Relaxed structures from a DFT study of these cases:
- dichlorobis(cyclopentadienyl)hafnium adsorbed on a full inhibitor layer of butanethiol (bound by BuSH → C4H9S* + ½ H2; 6.1 per nm²) on bare W(110)
- the reaction [C4H9S]* + HfCp2Cl2 → Cl* + [C4H9S]Hf(C5H5)2Cl (HfCp2Cl2 = dichlorobis(cyclopentadienyl)hafnium) at a full inhibitor layer of butanethiol (bound by BuSH → C4H9S* + ½ H2; 6.1 per nm²) on bare W(110)
- the reaction HfCp2Cl2 → C10H9Cl2Hf* + H* (by C-H scission; HfCp2Cl2 = dichlorobis(cyclopentadienyl)hafnium) at a full inhibitor layer of butanethiol (bound by BuSH → C4H9S* + ½ H2; 6.1 per nm²) on bare W(110)
- the reaction HfCp2Cl2 → Hf(C5H5)2Cl* + Cl* (HfCp2Cl2 = dichlorobis(cyclopentadienyl)hafnium) at a full inhibitor layer of butanethiol (bound by BuSH → C4H9S* + ½ H2; 6.1 per nm²) on bare W(110)
- dichlorobis(cyclopentadienyl)hafnium adsorbed on a full inhibitor layer of butanethiol (bound by BuSH → C4H9S* + ½ H2; 6.1 per nm²), less one molecule per cell, on bare W(110)
- the reaction HfCp2Cl2 → Hf(C5H5)2Cl* + Cl* (HfCp2Cl2 = dichlorobis(cyclopentadienyl)hafnium) at a full inhibitor layer of butanethiol (bound by BuSH → C4H9S* + ½ H2; 6.1 per nm²), less one molecule per cell, on bare W(110)
- the reaction HfCp2Cl2 → C10H9Cl2Hf* + H* (by C-H scission; HfCp2Cl2 = dichlorobis(cyclopentadienyl)hafnium) at a full inhibitor layer of butanethiol (bound by BuSH → C4H9S* + ½ H2; 6.1 per nm²), less one molecule per cell, on bare W(110)
- the reaction [C4H9S]* + HfCp2Cl2 → Cl* + [C4H9S]Hf(C5H5)2Cl (HfCp2Cl2 = dichlorobis(cyclopentadienyl)hafnium) at a full inhibitor layer of butanethiol (bound by BuSH → C4H9S* + ½ H2; 6.1 per nm²), less one molecule per cell, on bare W(110)

They can include metastable forms and reference structures, such as a clean host or a free molecule. Learned potentials proposed many of the starting structures, and made any amorphous part.

A slab (C42Cl2H82HfS8W84), relaxed in r2SCAN+rVV10 with the first 42 atoms held:
219
Lattice="12.9382 0 0 -5.9863 11.47 0 0 0 32.5" pbc="T T F"
W 3.862 0.273 6
W 11.586 0.819 6
W 6.373 1.365 6
W 1.159 1.912 6
W 8.883 2.458 6
W 3.669 3.004 6
W -1.545 3.55 6
W 6.179 4.096 6
W 0.965 4.643 6
W 8.69 5.189 6
W 3.476 5.735 6
W -1.738 6.281 6
W 5.986 6.827 6
W 0.772 7.374 6
W 8.497 7.92 6
W 3.283 8.466 6
W -1.931 9.012 6
W 5.793 9.558 6
W 0.579 10.104 6
W -4.635 10.651 6
W 3.09 11.197 6
W 0 0 8.235
W 7.724 0.546 8.235
W 2.51 1.092 8.235
W 10.235 1.639 8.235
W 5.021 2.185 8.235
W -0.193 2.731 8.235
W 7.531 3.277 8.235
W 2.317 3.823 8.235
W 10.042 4.37 8.235
W 4.828 4.916 8.235
W -0.386 5.462 8.235
W 7.338 6.008 8.235
W 2.124 6.554 8.235
W -3.09 7.101 8.235
W 4.635 7.647 8.235
W -0.579 8.193 8.235
W 7.145 8.739 8.235
W 1.931 9.285 8.235
W -3.283 9.832 8.235
W 4.441 10.378 8.235
W -0.772 10.924 8.235
W 8.881 2.468 10.45
W 3.26 8.451 10.449
W 3.855 0.276 10.452
W 11.587 0.818 10.481
W 6.378 1.355 10.452
W 1.166 1.914 10.498
W 3.686 3 10.456
W -1.543 3.558 10.497
W 6.171 4.101 10.457
W 0.969 4.645 10.494
W 8.694 5.19 10.456
W 3.462 5.723 10.498
W -1.748 6.289 10.459
W 5.981 6.825 10.461
W 0.761 7.354 10.505
W 8.486 7.925 10.453
W -1.923 9.004 10.462
W 5.796 9.568 10.487
W 0.578 10.098 10.468
W -4.626 10.647 10.454
W 3.102 11.209 10.484
W 7.719 0.558 12.606
W 2.513 1.087 12.626
W 5.021 2.167 12.638
W -0.198 2.704 12.619
W 7.523 3.262 12.628
W 10.046 4.375 12.631
W 4.849 4.913 12.629
W 7.361 5.993 12.634
W -0.595 8.207 12.625
W 7.161 8.719 12.629
W -3.285 9.813 12.636
W 4.393 10.289 12.616
W -0.787 10.926 12.649
W 2.153 6.61 12.74
W -3.102 7.091 12.654
W 4.652 7.614 12.652
W 1.9 9.282 12.668
W 10.212 1.639 12.772
W 2.344 3.806 12.758
W -0.419 5.48 12.787
W 6.963 11.44 12.766
S 11.198 0.181 14.428
S 9.065 3.093 14.506
S 4.129 3.439 14.522
S 0.634 4.057 14.464
S 6.244 7.308 14.452
S 0.822 10.724 14.469
S -4.197 11.07 14.52
S -1.601 6.813 14.566
Cl 2.466 7.177 15.12
H 0.078 8.416 15.315
H 3.515 0.792 15.738
H 5.941 4.553 15.666
C -0.885 8.115 15.729
H -1.583 8.954 15.677
H 6.503 1.24 15.762
H 6.724 9.239 15.842
C 7.116 0.352 15.945
H 8.167 0.645 15.91
C 4.894 4.398 15.947
H 8.902 5.051 15.876
C 2.483 0.536 15.991
C 9.438 4.109 16.03
H 10.51 4.314 16.01
H 4.378 5.362 15.975
H 1.895 1.456 16.059
C 6.312 8.251 16.065
C 11.545 0.589 16.202
H 11.389 1.669 16.246
C 1.178 4.246 16.232
H 12.612 0.384 16.314
H 2.11 3.681 16.253
H 1.423 5.308 16.312
H 5.249 8.347 16.3
H 8.145 7.629 17.002
H 9.67 0.079 17.134
H 5.196 2.626 17.117
H -0.066 6.691 17.109
C -0.691 7.591 17.136
H 4.845 10.241 17.105
H -2.979 10.267 17.125
H 0.051 2.7 17.214
H 7.935 3.121 17.199
C 4.75 3.62 17.238
H -0.735 4.275 17.239
H 6.827 6.473 17.155
C 7.065 7.543 17.169
H -0.286 10.768 17.161
C 0.761 11.097 17.222
C -3.609 11.156 17.241
C 4.747 11.319 17.242
C 8.999 3.374 17.28
C 0.236 3.774 17.316
H 1.368 10.186 17.313
H 9.531 2.418 17.351
H -2.526 6.506 17.411
H -4.636 10.784 17.352
H 3.69 3.446 17.454
H -0.103 8.344 17.679
C -1.973 7.312 17.904
H -2.621 8.195 17.86
H 6.364 1.42 18.338
H 6.47 4.376 18.287
H 3.817 0.775 18.417
C 5.385 4.333 18.428
H 5.049 5.377 18.444
C 2.777 0.439 18.506
C 6.936 0.496 18.459
H 7.983 0.806 18.53
C 9.251 4.187 18.544
H 8.701 5.133 18.48
C 6.676 8.133 18.524
H 6.839 9.218 18.502
C 11.211 0.241 18.641
H 2.172 1.35 18.591
H 10.309 4.464 18.583
H 12.29 0.055 18.711
H 1.882 3.683 18.704
C 0.849 4.051 18.692
H 5.598 7.992 18.667
H 11.088 1.323 18.771
H 0.92 5.134 18.843
H 3.148 5.973 19.446
H -0.975 6.126 19.42
C -1.685 6.956 19.355
H 8.502 7.709 19.606
C 7.428 7.536 19.702
H 1.314 7.903 19.678
H 4.625 9.886 19.655
H -2.799 10.138 19.692
H -0.534 11 19.71
H 3.431 11.173 19.74
C 0.528 11.257 19.737
H 0.088 2.321 19.751
H 5.346 2.61 19.754
H 7.816 3.171 19.82
C 0.083 3.41 19.84
C 8.872 3.449 19.821
C 5.048 3.662 19.752
H 7.266 6.456 19.769
C 4.503 10.966 19.754
C -3.384 11.061 19.759
H 9.453 2.529 19.931
H -0.961 3.734 19.857
H -2.585 6.665 19.9
H -1.235 7.804 19.881
H 1.092 10.331 19.86
H -4.43 10.771 19.891
H 3.975 3.693 19.954
C 3.159 6.762 20.182
C 2.171 7.768 20.322
H 6.686 0.407 20.621
H 5.545 4.144 20.595
H 7.1 7.98 20.645
H 2.918 0.127 20.656
H 9.054 4.064 20.705
H 4.884 11.256 20.737
H 0.534 3.67 20.801
C 4.116 6.934 21.202
H 4.962 6.289 21.385
C 2.538 8.579 21.427
H -1.054 5.953 21.821
H 2.001 9.442 21.786
C 3.726 8.046 22.006
H -0.301 8.503 22.257
Hf 1.994 6.396 22.363
Cl 2.908 4.199 22.636
C -0.41 6.301 22.613
H 4.289 8.477 22.819
C -0.047 7.653 22.873
C 0.117 5.516 23.682
H 0.04 4.445 23.775
C 0.735 7.688 24.053
H 1.178 8.567 24.497
C 0.829 6.368 24.554
H 1.375 6.062 25.433

A slab (C32H72S8W84), relaxed in r2SCAN+rVV10 with the first 42 atoms held:
196
Lattice="12.9382 0 0 -5.9863 11.47 0 0 0 27.5" pbc="T T F"
W 3.862 0.273 6
W 11.586 0.819 6
W 6.373 1.365 6
W 1.159 1.912 6
W 8.883 2.458 6
W 3.669 3.004 6
W -1.545 3.55 6
W 6.179 4.096 6
W 0.965 4.643 6
W 8.69 5.189 6
W 3.476 5.735 6
W -1.738 6.281 6
W 5.986 6.827 6
W 0.772 7.374 6
W 8.497 7.92 6
W 3.283 8.466 6
W -1.931 9.012 6
W 5.793 9.558 6
W 0.579 10.104 6
W -4.635 10.651 6
W 3.09 11.197 6
W 0 0 8.235
W 7.724 0.546 8.235
W 2.51 1.092 8.235
W 10.235 1.639 8.235
W 5.021 2.185 8.235
W -0.193 2.731 8.235
W 7.531 3.277 8.235
W 2.317 3.823 8.235
W 10.042 4.37 8.235
W 4.828 4.916 8.235
W -0.386 5.462 8.235
W 7.338 6.008 8.235
W 2.124 6.554 8.235
W -3.09 7.101 8.235
W 4.635 7.647 8.235
W -0.579 8.193 8.235
W 7.145 8.739 8.235
W 1.931 9.285 8.235
W -3.283 9.832 8.235
W 4.441 10.378 8.235
W -0.772 10.924 8.235
W 8.876 2.468 10.448
W 3.858 0.276 10.451
W 11.585 0.819 10.485
W 6.378 1.354 10.454
W 1.165 1.912 10.498
W 3.684 3 10.45
W -1.545 3.559 10.499
W 6.169 4.106 10.455
W 0.959 4.629 10.482
W 8.695 5.189 10.456
W 3.464 5.729 10.496
W -1.749 6.289 10.458
W 5.983 6.826 10.468
W 0.767 7.359 10.501
W 8.485 7.92 10.46
W 3.277 8.461 10.454
W -1.919 9.006 10.463
W 5.797 9.569 10.497
W 0.579 10.101 10.467
W -4.622 10.646 10.451
W 3.1 11.207 10.493
W 7.716 0.553 12.615
W 2.519 1.09 12.619
W 5.019 2.167 12.635
W -0.205 2.701 12.611
W 7.513 3.272 12.621
W 10.038 4.377 12.633
W 4.827 4.924 12.642
W 2.159 6.616 12.62
W -0.581 8.191 12.642
W 7.156 8.725 12.624
W -3.276 9.813 12.631
W 4.394 10.294 12.633
W 7.342 6 12.654
W -3.101 7.092 12.654
W 4.629 7.612 12.7
W 1.902 9.265 12.694
W -0.782 10.92 12.65
W 10.196 1.645 12.763
W 2.339 3.796 12.766
W -0.421 5.471 12.788
W -5.961 11.428 12.769
S 11.229 0.233 14.419
S 9.034 3.1 14.507
S 4.145 3.45 14.519
S 0.646 4.097 14.461
S 6.327 7.271 14.488
S 0.811 10.674 14.47
S -4.175 11.098 14.517
S -1.578 6.826 14.576
H 0.199 8.191 15.511
H 3.547 0.814 15.718
H -1.387 8.969 15.685
H 6.537 1.172 15.798
H 5.913 4.529 15.766
H 8.821 5.083 15.832
C -0.835 8.036 15.826
H 8.191 0.545 15.93
H 8.107 8.155 15.851
H 6.693 9.233 15.866
C 7.135 0.271 15.967
C 2.501 0.61 15.961
H 1.953 1.557 15.973
C 9.341 4.139 16.029
C 4.858 4.36 16.002
H 4.349 5.327 16.037
C 7.02 8.195 15.969
H 10.416 4.338 16.063
C 11.55 0.689 16.191
H 2.197 4.311 16.248
C 1.147 4.594 16.19
H 1.076 5.684 16.193
H -0.303 0.619 16.289
H 11.258 1.739 16.254
H 5.101 10.245 17.06
H -3.068 10.354 17.143
H 3.771 11.381 17.096
H 5.225 2.608 17.181
H 0.384 2.848 17.171
H 7.769 3.213 17.162
H -0.72 4.212 17.196
H -0.283 10.707 17.183
C 0.772 11.009 17.238
C -3.643 11.281 17.238
C 4.856 11.3 17.216
H 3.608 3.242 17.349
C 8.839 3.427 17.269
C 4.658 3.543 17.263
C 0.337 3.937 17.286
H -0.448 6.54 17.324
H 6.857 6.501 17.268
H -2.901 6.741 17.343
C -0.902 7.532 17.254
H 5.443 7.54 17.271
C 6.541 7.552 17.254
H 1.354 10.081 17.312
H 9.334 2.452 17.358
H -4.689 10.971 17.359
H -2.785 8.45 17.692
C -2.293 7.488 17.865
H -0.271 8.197 17.862
H 3.856 0.822 18.387
H 6.414 1.316 18.394
C 6.979 0.383 18.487
C 2.796 0.564 18.484
H 8.031 0.684 18.54
H 2.258 1.518 18.547
C 9.09 4.235 18.537
C 5.068 4.297 18.525
H 6.135 4.541 18.471
H 8.545 5.185 18.474
C 7.065 8.259 18.5
H 8.156 8.313 18.451
H 6.715 9.296 18.5
C 11.243 0.259 18.627
H 10.15 4.506 18.577
H 4.543 5.259 18.551
H 12.333 0.185 18.725
H 1.93 4.108 18.72
C 0.856 4.32 18.672
H 11.005 1.321 18.759
H 0.757 5.401 18.814
C -2.243 7.198 19.359
H -1.72 6.259 19.56
H 4.808 9.845 19.605
H 0.278 2.498 19.697
H -2.902 10.265 19.706
H -0.472 10.868 19.743
C 4.583 10.907 19.718
H 3.498 11.019 19.681
H 5.293 2.557 19.813
H 7.643 3.227 19.804
C 4.777 3.521 19.804
C 8.702 3.494 19.808
C 0.137 3.578 19.791
H -0.94 3.77 19.764
H 7.034 6.549 19.836
H -3.239 7.122 19.799
C 6.642 7.569 19.791
C 0.589 11.128 19.763
C -3.418 11.228 19.756
H 9.272 2.566 19.911
H 3.708 3.314 19.904
H 5.553 7.5 19.866
H -1.701 7.988 19.887
H 1.153 10.199 19.881
H -4.481 11.017 19.902
H 2.93 0.288 20.639
H 6.753 0.271 20.649
H 5.095 4.077 20.688
H 8.892 4.101 20.697
H 7.005 8.106 20.67
H 4.916 11.216 20.712
H 0.505 3.88 20.773

A slab (C42Cl2H82HfS8W84, net moment 1 μB), relaxed in r2SCAN+rVV10 with the first 42 atoms held:
219
Lattice="12.9382 0 0 -5.9863 11.47 0 0 0 32.5" pbc="T T F"
W 3.862 0.273 6
W 11.586 0.819 6
W 6.373 1.365 6
W 1.159 1.912 6
W 8.883 2.458 6
W 3.669 3.004 6
W -1.545 3.55 6
W 6.179 4.096 6
W 0.965 4.643 6
W 8.69 5.189 6
W 3.476 5.735 6
W -1.738 6.281 6
W 5.986 6.827 6
W 0.772 7.374 6
W 8.497 7.92 6
W 3.283 8.466 6
W -1.931 9.012 6
W 5.793 9.558 6
W 0.579 10.104 6
W -4.635 10.651 6
W 3.09 11.197 6
W 0 0 8.235
W 7.724 0.546 8.235
W 2.51 1.092 8.235
W 10.235 1.639 8.235
W 5.021 2.185 8.235
W -0.193 2.731 8.235
W 7.531 3.277 8.235
W 2.317 3.823 8.235
W 10.042 4.37 8.235
W 4.828 4.916 8.235
W -0.386 5.462 8.235
W 7.338 6.008 8.235
W 2.124 6.554 8.235
W -3.09 7.101 8.235
W 4.635 7.647 8.235
W -0.579 8.193 8.235
W 7.145 8.739 8.235
W 1.931 9.285 8.235
W -3.283 9.832 8.235
W 4.441 10.378 8.235
W -0.772 10.924 8.235
W 8.881 2.468 10.448
W 3.856 0.275 10.451
W 11.588 0.817 10.482
W 6.378 1.356 10.453
W 1.165 1.913 10.496
W 3.685 3 10.455
W -1.544 3.558 10.497
W 6.171 4.101 10.456
W 0.969 4.645 10.495
W 8.694 5.19 10.457
W 3.462 5.723 10.497
W -1.748 6.289 10.461
W 5.98 6.826 10.461
W 0.761 7.354 10.504
W 8.487 7.924 10.454
W 3.259 8.452 10.452
W -1.923 9.004 10.462
W 5.797 9.567 10.487
W 0.578 10.098 10.469
W -4.626 10.646 10.455
W 3.102 11.21 10.482
W 7.719 0.561 12.604
W 2.514 1.087 12.624
W 5.02 2.166 12.639
W -0.198 2.702 12.618
W 7.523 3.263 12.629
W 10.046 4.374 12.632
W 4.846 4.91 12.628
W 7.358 5.991 12.631
W -0.596 8.208 12.625
W 7.159 8.716 12.629
W -3.286 9.814 12.638
W 4.392 10.287 12.612
W -0.787 10.927 12.65
W 2.153 6.608 12.74
W -3.1 7.092 12.654
W 4.65 7.612 12.653
W 1.899 9.284 12.668
W 10.215 1.639 12.772
W 2.342 3.803 12.758
W -0.419 5.479 12.787
W 6.965 11.436 12.769
S 11.197 0.179 14.426
S 9.062 3.086 14.507
S 4.134 3.445 14.524
S 0.63 4.053 14.464
S 6.242 7.297 14.451
S 0.824 10.729 14.468
S -4.189 11.081 14.522
S -1.598 6.816 14.569
Cl 2.469 7.177 15.123
H 0.079 8.425 15.318
H 3.52 0.807 15.74
H 5.95 4.556 15.668
C -0.883 8.122 15.731
H -1.583 8.959 15.678
H 6.496 1.243 15.763
H 6.724 9.239 15.83
C 7.111 0.357 15.947
H 8.161 0.653 15.914
C 4.903 4.405 15.948
H 8.895 5.048 15.87
C 2.488 0.548 15.993
C 9.434 4.108 16.024
H 10.506 4.317 16.004
H 4.389 5.37 15.973
H 1.899 1.467 16.061
C 6.315 8.251 16.058
C 11.545 0.591 16.199
H 11.386 1.671 16.241
C 1.176 4.243 16.233
H 12.612 0.388 16.311
H 2.106 3.674 16.254
H 1.426 5.304 16.309
H 5.251 8.346 16.294
H 8.149 7.641 16.997
H 9.669 0.078 17.129
H 5.2 2.635 17.121
H -0.061 6.7 17.111
C -0.689 7.598 17.138
H 4.847 10.242 17.1
H -2.971 10.278 17.125
H 0.044 2.704 17.221
H 7.935 3.121 17.197
C 4.755 3.629 17.24
H -0.737 4.282 17.239
H 6.839 6.478 17.153
C 7.071 7.55 17.165
H -0.289 10.772 17.164
C 0.757 11.101 17.224
C -3.603 11.166 17.242
C 4.746 11.32 17.239
H 9.531 2.417 17.346
C 8.999 3.374 17.276
C 0.233 3.778 17.319
H 1.364 10.19 17.313
H -4.63 10.791 17.35
H -2.523 6.51 17.411
H 3.694 3.457 17.453
H -0.105 8.353 17.683
C -1.971 7.316 17.904
H -2.621 8.198 17.861
H 6.363 1.425 18.34
H 6.474 4.381 18.294
H 3.818 0.785 18.423
C 5.388 4.341 18.432
H 5.054 5.385 18.448
C 2.779 0.446 18.509
C 6.934 0.5 18.46
H 7.982 0.808 18.53
C 9.253 4.186 18.541
H 8.704 5.132 18.477
C 6.679 8.138 18.52
H 6.84 9.222 18.499
C 11.207 0.24 18.639
H 2.172 1.355 18.595
H 10.312 4.46 18.577
H 12.287 0.056 18.711
H 1.879 3.69 18.707
C 0.847 4.059 18.694
H 5.6 7.995 18.661
H 11.082 1.321 18.771
H 0.917 5.143 18.84
H 3.126 5.971 19.438
H -0.973 6.131 19.418
C -1.684 6.959 19.355
H 8.504 7.71 19.6
H 4.623 9.881 19.645
C 7.43 7.54 19.698
H 1.303 7.91 19.68
H -2.796 10.141 19.69
H -0.535 11.005 19.714
C 4.498 10.961 19.749
H 3.426 11.166 19.733
C 0.527 11.263 19.74
H 0.084 2.332 19.757
H 5.343 2.616 19.755
H 7.819 3.167 19.817
C 0.08 3.421 19.845
C 8.874 3.448 19.818
C 5.048 3.668 19.755
H 7.266 6.46 19.764
C -3.382 11.063 19.759
H 9.457 2.529 19.929
H -0.964 3.745 19.861
H -2.584 6.666 19.899
H -1.237 7.809 19.881
H 1.091 10.336 19.862
H -4.429 10.771 19.889
H 3.975 3.701 19.956
C 3.144 6.76 20.175
C 2.166 7.775 20.316
H 6.686 0.413 20.623
H 5.548 4.146 20.6
H 7.106 7.984 20.642
H 2.917 0.126 20.659
H 9.055 4.064 20.703
H 4.876 11.247 20.734
H 0.531 3.679 20.806
C 4.109 6.931 21.187
H 4.955 6.288 21.368
C 2.544 8.585 21.416
H -1.068 5.948 21.807
H 2.015 9.453 21.777
C 3.732 8.05 21.98
H -0.335 8.495 22.244
Hf 1.987 6.391 22.363
C -0.441 6.3 22.61
Cl 2.926 4.215 22.675
H 4.291 8.467 22.803
C -0.079 7.649 22.862
C 0.09 5.516 23.671
H 0.013 4.444 23.762
C 0.703 7.688 24.042
C 0.8 6.368 24.544
H 1.143 8.568 24.486
H 1.349 6.063 25.422

A slab (C42Cl2H82HfS8W84), relaxed in r2SCAN+rVV10 with the first 42 atoms held:
219
Lattice="12.9382 0 0 -5.9863 11.47 0 0 0 32.5" pbc="T T F"
W 3.862 0.273 6
W 11.586 0.819 6
W 6.373 1.365 6
W 1.159 1.912 6
W 8.883 2.458 6
W 3.669 3.004 6
W -1.545 3.55 6
W 6.179 4.096 6
W 0.965 4.643 6
W 8.69 5.189 6
W 3.476 5.735 6
W -1.738 6.281 6
W 5.986 6.827 6
W 0.772 7.374 6
W 8.497 7.92 6
W 3.283 8.466 6
W -1.931 9.012 6
W 5.793 9.558 6
W 0.579 10.104 6
W -4.635 10.651 6
W 3.09 11.197 6
W 0 0 8.235
W 7.724 0.546 8.235
W 2.51 1.092 8.235
W 10.235 1.639 8.235
W 5.021 2.185 8.235
W -0.193 2.731 8.235
W 7.531 3.277 8.235
W 2.317 3.823 8.235
W 10.042 4.37 8.235
W 4.828 4.916 8.235
W -0.386 5.462 8.235
W 7.338 6.008 8.235
W 2.124 6.554 8.235
W -3.09 7.101 8.235
W 4.635 7.647 8.235
W -0.579 8.193 8.235
W 7.145 8.739 8.235
W 1.931 9.285 8.235
W -3.283 9.832 8.235
W 4.441 10.378 8.235
W -0.772 10.924 8.235
W 8.679 5.188 10.449
W 8.486 7.928 10.449
W -4.614 10.647 10.449
W 3.872 0.293 10.504
W 11.597 0.817 10.47
W 6.37 1.368 10.466
W 1.161 1.918 10.484
W 8.873 2.467 10.455
W 3.665 3.007 10.486
W -1.558 3.544 10.484
W 6.159 4.085 10.48
W 0.97 4.622 10.481
W 3.474 5.733 10.467
W -1.746 6.272 10.458
W 5.979 6.832 10.47
W 0.762 7.364 10.476
W 3.283 8.458 10.481
W -1.925 9.009 10.46
W 5.792 9.56 10.466
W 0.58 10.108 10.462
W 3.12 11.201 10.457
W 7.72 0.523 12.586
W 7.555 3.334 12.632
W 10.05 4.393 12.627
W 4.829 4.939 12.646
W -3.113 7.114 12.597
W -0.613 8.224 12.638
W 4.416 10.369 12.633
W -5.962 11.446 12.614
W 2.529 1.077 12.695
W -0.186 2.72 12.687
W 2.293 3.8 12.71
W -0.413 5.474 12.708
W 7.333 6.009 12.656
W 2.071 6.564 12.686
W 4.598 7.652 12.675
W 7.146 8.752 12.654
W 1.935 9.273 12.661
W -3.306 9.841 12.682
W -0.782 10.843 12.662
W 10.196 1.674 12.75
W 5.031 2.221 12.822
H 0.959 5.829 13.926
S 11.378 0.324 14.369
S 6.207 0.749 14.413
C 2.709 7.678 14.416
S 9.137 3.105 14.5
S -1.608 6.73 14.453
S 4.373 3.717 14.698
S 7.035 7.344 14.662
S -3.758 11.087 14.717
S 0.829 3.497 14.753
C 2.236 8.94 15.02
H 1.207 9.289 15.034
H 4.515 6.531 15.145
C 4.001 7.477 15.079
C 4.408 8.684 15.726
C 3.34 9.586 15.69
H 9.458 5.057 15.835
H -3.736 7.647 15.778
H 7.786 1.632 15.906
H -2.074 3.98 15.933
H 6.002 5.093 15.896
H -1.643 10.668 15.851
H 1.114 1.391 15.951
H 6.401 3.376 15.976
C 9.773 4.025 16
H -0.064 7.579 16.032
C 8.163 7.842 16.039
H 1.645 11.342 16.02
C 7.085 0.809 16.051
C 11.149 0.871 16.119
H 11.489 1.908 16.114
C 5.59 4.097 16.078
C -1.141 7.48 16.1
H -1.596 8.474 16.095
H 5.393 8.851 16.126
H 8.031 8.925 16.105
H 3.342 10.578 16.108
C -2.524 11.253 16.12
H 3.746 0.837 16.164
H 10.064 0.877 16.233
C 1.313 2.433 16.192
H 2.395 2.571 16.258
Cl 1.707 5.831 16.836
H 5.734 10.469 17.021
C 11.829 0.067 17.205
H -0.037 0.266 17.195
H -1.143 5.635 17.182
C 6.323 0.905 17.345
H 9.365 2.361 17.285
C 9.216 3.441 17.282
H 8.135 3.605 17.297
H 0.262 3.928 17.342
H 8.026 6.106 17.316
H -2.656 6.519 17.261
C -1.572 6.634 17.289
H 6.602 7.11 17.292
C 7.696 7.152 17.314
Hf 2.666 7.943 17.255
H -3.339 9.7 17.343
H 5.654 0.061 17.417
H 5.707 1.798 17.379
H 4.301 3.049 17.435
C 4.86 3.991 17.407
C -3.169 10.776 17.414
C 0.626 2.907 17.473
H 4.092 4.767 17.456
H -4.162 11.231 17.512
H -0.256 2.303 17.681
Cl 0.839 9.404 17.704
H 8.077 0.135 18.31
H 5.067 6.377 18.333
C 7.312 0.888 18.517
H 6.523 3.247 18.518
H 2.437 3.45 18.472
H -2.007 3.906 18.481
C 9.844 4.028 18.539
H 9.667 5.102 18.549
H 5.351 9.034 18.46
C 11.225 0.433 18.563
H 11.065 1.515 18.599
H 7.836 1.838 18.556
C 5.787 4.041 18.62
H 6.371 4.967 18.621
C -1.141 7.232 18.632
H -3.704 7.947 18.583
C 8.145 7.854 18.591
H 7.769 8.884 18.576
H -1.408 10.559 18.625
H 4.24 11.462 18.628
H 3.847 0.675 18.715
C 1.535 2.877 18.696
H -0.054 7.233 18.657
H -1.436 8.286 18.663
C -2.368 11.074 18.679
C 4.362 7.062 18.763
C 4.507 8.473 18.825
H 1.864 1.85 18.893
C 3.147 6.721 19.404
H 2.73 5.731 19.49
C 3.368 8.994 19.465
H 3.145 10.033 19.647
H 0.078 0.589 19.747
C 12.077 0.034 19.757
H 0.618 4.517 19.752
C 2.527 7.909 19.817
H 6.337 10.44 19.758
C 6.696 0.606 19.88
H 9.534 2.374 19.933
H 4.42 2.996 19.941
C 9.339 3.446 19.854
C 0.862 3.465 19.927
H -1.312 5.503 19.949
H 8.049 6.128 19.91
C -1.63 6.544 19.9
C 7.705 7.165 19.877
H 0.334 11.054 19.941
H 8.263 3.593 19.973
C 5.079 3.87 19.959
H -2.714 6.565 20.007
H 6.62 7.154 19.979
H -3.185 9.574 20.024
C -3.057 10.657 19.972
H 5.865 1.281 20.093
H -4.046 11.11 20.068
H -0.074 2.948 20.164
H 4.472 4.736 20.217
H 1.558 7.993 20.285
H 11.57 0.255 20.699
H 7.438 0.741 20.672
H 9.832 3.935 20.698
H 1.504 3.41 20.809
H 5.8 3.725 20.767
H -1.211 7.056 20.772
H 8.114 7.675 20.752
H -2.466 10.962 20.838
